Calculated properties

The (101) surface of Ru2CoCuAl2 (space group P4/mmm) (8.3 Å film) was studied in optB86b-vdW (remark: doubtful: it includes the strain energy of another functional's geometry), where its E_surf equals 2.64 J m⁻².
Within r2SCAN, substitutional Zn on the vanadium site (Zn_V) in palmierite-type Sr₃V₂O₈ (1 out of 4) is found to have a unit-cell parameter a of 5.582 Å, a unit-cell parameter c of 20.34 Å and an atomic volume change ΔΩ/Ω0 of 0.133 %.
Pb₅CdSe₃Te₃ (space group No. 25) was studied in r2SCAN, where its unit-cell parameter a equals 4.438 Å, its lattice parameter b equals 6.298 Å and its unit-cell parameter c equals 13.43 Å.
Substitutional I on the Se site (ISe) in Cd₄SSeTe₂ (space group No. 38) (1 out of 4) was studied in r2SCAN, where its unit-cell parameter a equals 4.506 Å, its lattice parameter b equals 8.998 Å, its unit-cell parameter c equals 12.57 Å, its average nearest-neighbor distance at the 4-coordinate dopant site equals 3.074 Å and its atomic volume change ΔΩ/Ω0 equals 2.868 %.
Within r²SCAN+D3(BJ), a (101̄0)-oriented surface of Y₂PdAs₂ (space group No. 186) (14.7 Å thick) is found to have an E_surf of 1.82 J m⁻².
Within HSE06, MgAcReO₆ (space group No. 149) is found to have a CBM effective mass of 1.12 m0.
Within HSE06, substitutional Ti on the Hf site (Ti_Hf) in VHf₂TaC₄ (space group No. 166) (1 out of 8) is found to have a DOS within ~0.4 eV of EF of 0.255 states/eV per atom.
ordered Hf₀.₂₅Ti₀.₇₅Se₂ (space group No. 1) was studied in PBEsol, where its V/N equals 20.3 A^3/atom.
Neutral C at an interstitial site (Cᵢ) in Ti₃Al₂ (space group No. 166) (Ti-rich environment, 35 atoms per supercell) was studied in PET-OMat-S (machine-learned potential), where its formation enthalpy equals -0.31 eV.
Within SG4, neutral Ca on the La site (CaLa) in CaLaSe₂ (space group No. 123) (calculated in a cell of 32 atoms) is found to have a DOS within ~0.4 eV of EF of 0.338 states/eV per atom.
Substitutional Lu on the Ba site (LuBa) in BaZrSiO₅ (space group No. 15) (1 out of 4) was studied in OFR2, where its net spin magnetisation per cell equals 1 Bohr magnetons and its maximum site-projected spin moment equals 0.306 Bohr magnetons.
Within r2SCAN, the (110) surface of MoIr (space group P4/mmm) (7.7 Å film) is found to have a DOS within ~0.2 eV of EF of 0.961 states/eV per atom.
A (001)-oriented surface of B1 NdP (8.7 Å thick) was studied in r2SCAN, where its E_surf equals 0.74 J m⁻².
Within LDA, the (110) surface of HfS (space group I41md) (17.9 Å film) (remark: doubtful: it includes the strain energy of another functional's geometry) is found to have an E_surf of 2.12 J m⁻².
Within PBEsol, a (010)-oriented surface of ScTi₂Sb (space group No. 63) (9.8 Å thick) is found to have a vacuum work function of 2.70 eV.
Within r2SCAN, a neutral vacant Sc site (VSc) in ScPd₅Te (space group No. 123) (calculated in a cell of 28 atoms) is found to have a DOS within ~0.4 eV of EF of 0.345 states/eV per atom.